DFT results

Calculations on the (11-20) surface of CdZnTe2 (R3m) (9.0 Å film) with PBE0@PBE yield a calculated band gap of 2.9 eV.